DFT results

CaTi₂O₄ (calcium titanium oxide) [#63], palladium dopant on a titanium site (Pd_Ti), sublattice concentration 1/12 / AM05 / electronic DOS in a window of about ±0.4 eV centered on the Fermi energy: 0.384 states/eV per atom
Cs₂KTiF₆ (cesium potassium titanium fluoride) [#225], neutral copper interstitial (Cuᵢ), cell size N_atoms = 30 / DFT (r2SCAN) / electronic DOS in a window of about ±0.4 eV centered on the Fermi energy: 0.149 states/eV per atom / spin polarisation near the Fermi level: 92.37 % / total spin magnetic moment of the cell: 2 μB / highest spin moment of any atom: 0.809 μB